the junction between MgS1−xSex (x = 0.5625) and Hg0.0625Zn0.9375Se0.875Te0.125, (001) orientation, at the in-plane lattice constant of GaAs was studied in HSE06 with spin–orbit coupling, where its electron barrier from the first layer into the second equals -0.558 eV, its hole barrier from the first layer into the second equals -1.32 eV, its calculated first layer's gap equals 3.72 eV and its calculated second layer's gap equals 1.85 eV. Within r2SCAN, a cadmium/zinc telluride (110) stack is found to have an interface energy of 0.147 J/m². tetragonal Ti4O5(001) covered by hexagonal magnesium(0001) was studied in r2SCAN+rVV10, where its work of separation equals 1.03 J/m², its shortest distance across equals 2.15 Å and its contact potential equals 1.83 eV. R-3m Bi2Se3(0001) on R-3m KYS2(0001) was studied in r2SCAN+rVV10 with HSE06 band edges, where its valence offset (film less substrate) equals -1.12 eV and its conduction offset (film less substrate) equals -4.15 eV. a lanthanum monosilicide/InGaAs2(110) stack was studied in r2SCAN, where its interface energy equals -0.542 J/m². cubic magnesium oxide (100) covered by cubic barium fluoride (111), lattice match 2 was studied in r2SCAN+rVV10, where its work of separation equals 0.416 J/m², its shortest distance across equals 2.06 Å and its interface dipole equals -0.683 eV. Within r2SCAN+rVV10, orthorhombic SrN6(011) covered by orthorhombic antimony selenide (100) is found to have a work of separation of 0.260 J/m², a shortest distance across of 3.23 Å and an interface dipole of -0.244 eV. cubic rhodium(111) covered by tetragonal Nb4O5(100), lattice match 2 was studied in r2SCAN+rVV10, where its work of separation equals 4.26 J/m², its shortest distance across equals 2.36 Å and its contact potential equals -0.960 eV. Within r2SCAN+rVV10, cubic scandium oxide (100) covered by cubic neodymium nitride (100) is found to have a work of separation of 1.68 J/m², a shortest distance across of 2.04 Å and an interface dipole of 0.182 eV. Within r2SCAN+rVV10 with HSE06 band edges, Sb(0001) on Sc2Si2O7(110) (thortveitite structure) is found to have an electron barrier of 2.12 eV. Within r2SCAN+rVV10, Al2SbAs (I-42d, #122) is found to have a magnetic moment of 0.00 μB/atom. Within r2SCAN+rVV10, tetragonal CuPN2(101) covered by tetragonal magnesium fluoride (100) is found to have a work of separation of 0.770 J/m², a shortest distance across of 1.93 Å and an interface dipole of 0.667 eV.